| Crystal | Space group | System | Method | Result |
|---|---|---|---|---|
| Y4AuCSb | Cmcm | 197Au Mössbauer spectrum | r2SCAN meta-GGA | Au quadrupole splitting 4.77 mm/s; EFG V$_{zz}$ (Au) 44.4 ×10²¹ V/m²; η$_{Q}$(Au) 0.27 |
| Ca3Ir2Sn4 | C2/m | 193Ir Mössbauer spectrum | r2SCAN meta-GGA | Ir quadrupole splitting 2.73 mm/s; EFG V$_{zz}$ (Ir) 17.5 ×10²¹ V/m²; η$_{Q}$(Ir) 0.26 |
| monoclinic AuSi | C2/m | Au-197 Mossbauer data | r2SCAN meta-GGA | Au quadrupole splitting 3.95 mm/s; EFG V$_{zz}$ (Au) 34.4 ×10²¹ V/m²; η$_{Q}$(Au) 0.72 |
| orthorhombic Au$_{2}$Pd$_{5}$Mn | Pbam | Au-197 Mossbauer data | r2SCAN meta-GGA | Au quadrupole splitting -0.46 mm/s; EFG V$_{zz}$ (Au) -4.27 ×10²¹ V/m²; η$_{Q}$(Au) 0.21 |